Computed values

r2SCAN+rVV10 predicts that LiGa2SnSb (R3m) has a net magnetic moment of 0.00 μB per atom.